Calculated properties

Compound; Case; Method; Remark; Segregation energy from the same sort of site in bulk RuAl (negative if bound) (most stable site) [eV]
Ru substituting for Al at the Σ3 (111)[1-10] symmetric tilt grain boundary in CsCl-type RuAl; 1.62 solute atoms per nm²; RPBE; not checked against measurements; -0.52